DFT results

Co4GeSi (space group P-6m2), at 6 GPa by PBEsol => DOS within ~0.2 eV of EF 0.941 states/eV per atom
Ti3Ni3GeSi2 (space group P-62m), at 12 GPa by PBEsol => DOS within ~0.2 eV of EF 0.592 states/eV per atom
Sn3Ge2C (space group P3m1), -1.2% biaxial strain in the (0001) plane by PBEsol+SOC => DOS within ~0.2 eV of EF 0.293 states/eV per atom
Mn-Pd-Ni compound Mn2Pd3Ni3 (space group P-4m2) by r2SCAN => DOS within ~0.2 eV of EF 0.613 states/eV per atom, spin polarization P close to the Fermi level -50.90 %, highest spin moment of any atom 4.020 μ_B
KSbO2S (space group P4mm) by PBEsol (remark: doubtful) => DOS within ~0.2 eV of EF 0.350 states/eV per atom
CoCuSn2 (space group P-3m1), -2.4% biaxial strain in the (11-20) plane by optB86b-vdW => DOS within ~0.2 eV of EF 0.626 states/eV per atom, mean carrier speed at the Fermi energy 5.604 10⁵ m/s, strain energy per atom 10.33 meV/atom, mean in-plane stress σ∥ (positive = tensile) -3.992 GPa
Sn3Ge3Si4 (space group Imm2), +1.5% uniaxial strain along [010], other dimensions held by LDA => DOS within ~0.2 eV of EF 0.065 states/eV per atom, strain energy per atom 2.226 meV/atom, tension-positive uniaxial stress 1.881 GPa
TaCo2 (space group Fd-3m), -1% biaxial strain in the (111) plane by LDA => DOS within ~0.2 eV of EF 1.456 states/eV per atom, spin polarization P close to the Fermi level -8.84 %, highest spin moment of any atom 0.201 μ_B
Ti2WNiSi4 (space group Pm) by PBE => DOS within ~0.2 eV of EF 0.473 states/eV per atom
Pt2SSeTe2 (space group P3m1) by r2SCAN+rVV10 => DOS within ~0.2 eV of EF 0.460 states/eV per atom
SbNiS3 (space group C2/m), at 4.5 GPa by optB86b-vdW => DOS within ~0.2 eV of EF 0.454 states/eV per atom
Pt4GeV (space group P-6m2), +2.4% biaxial strain in the (0001) plane, other dimensions held by PBEsol => DOS within ~0.2 eV of EF 0.911 states/eV per atom, spin polarization P close to the Fermi level 35.10 %, highest spin moment of any atom 1.172 μ_B, strain energy per atom 26.57 meV/atom, mean in-plane stress σ∥ (positive = tensile) 11.54 GPa